First-principles data

Ru<sub>2</sub>Ni<sub>2</sub>GeSi [P4mm], on the lattice of Pt2Ni2GeSi / DFT (PBEsol) / DOS near E<sub>F</sub> (about ±0.2 eV): 1.165 states/eV per atom / degree of spin polarisation around E<sub>F</sub>: -19.93 % / largest local magnetic moment (spin contribution): 0.636 μ_B / ħω_p (directional average): 3.390 eV / ħω_p,ab: 3.522 eV / intraband plasma energy for polarisation parallel to the c axis: 3.110 eV
BaAgCuSi [R3m] / WC / DOS near E<sub>F</sub> (about ±0.2 eV): 0.427 states/eV per atom / average band velocity magnitude at E<sub>F</sub>: 5.795 10⁵ m/s
BaAg<sub>2</sub>Zn [R-3m] / N12 / DOS near E<sub>F</sub> (about ±0.2 eV): 0.539 states/eV per atom / average band velocity magnitude at E<sub>F</sub>: 5.907 10⁵ m/s
In<sub>7</sub>Sn<sub>2</sub> [P-31m] / AM05 (remark: doubtful) / DOS near E<sub>F</sub> (about ±0.2 eV): 0.451 states/eV per atom
Mg<sub>2</sub>Y<sub>3</sub>Al [P-3m1], on the lattice of Mg2Y3In / LDA (VWN)+SOC / DOS near E<sub>F</sub> (about ±0.2 eV): 1.046 states/eV per atom
Fe<sub>3</sub>Ni [P6<sub>3</sub>/mmc] / HSE06 hybrid DFT (remark: not the ground state) / DOS near E<sub>F</sub> (about ±0.2 eV): 0.467 states/eV per atom / degree of spin polarisation around E<sub>F</sub>: -46.08 % / largest local magnetic moment (spin contribution): 3.255 μ_B
Ti<sub>2</sub>ZnN [P6<sub>3</sub>/mmc] / r2SCAN meta-GGA / DOS near E<sub>F</sub> (about ±0.2 eV): 0.489 states/eV per atom
Sc<sub>2</sub>O [P6<sub>3</sub>mc], on the lattice of Sc2N / DFT (PBEsol) / DOS near E<sub>F</sub> (about ±0.2 eV): 0.848 states/eV per atom / ħω_p (directional average): 2.518 eV / ħω_p,ab: 2.505 eV / intraband plasma energy for polarisation parallel to the c axis: 2.542 eV / directionally averaged resistivity–mean free path product: 15.89 10⁻¹⁶ Ω m² / ρλ figure of merit for basal-plane transport: 16.02 10⁻¹⁶ Ω m²
LuNi<sub>4</sub>Au [F-43m] / r²SCAN-L / DOS near E<sub>F</sub> (about ±0.2 eV): 1.033 states/eV per atom
TiWCu [P4/nmm], +3.6% biaxial strain in the (110) plane, other dimensions held / DFT-LDA / DOS near E<sub>F</sub> (about ±0.2 eV): 0.577 states/eV per atom
FeGe<sub>2</sub> [I4/mcm], +2.4% biaxial strain in the (110) plane / r2SCAN meta-GGA / DOS near E<sub>F</sub> (about ±0.2 eV): 0.374 states/eV per atom / degree of spin polarisation around E<sub>F</sub>: -0.47 % / largest local magnetic moment (spin contribution): 2.189 μ_B / elastic strain energy: 11.52 meV atom⁻¹ / mean in-plane normal stress in the tension-positive convention: 5.266 GPa; vs measured: unstrained FeGe2 (I4/mcm): ordered moment = 1 μB (for Fe, 4.2 K, approximate)
fcc Ag / DFT (PBEsol) / DOS near E<sub>F</sub> (about ±0.2 eV): 0.263 states/eV per atom / average band velocity magnitude at E<sub>F</sub>: 14.19 10⁵ m/s / ħω_p (directional average): 9.188 eV / directionally averaged resistivity–mean free path product: 8.379 10⁻¹⁶ Ω m²; vs measured: plasma energy = 9.02 eV (Drude fit to optical data)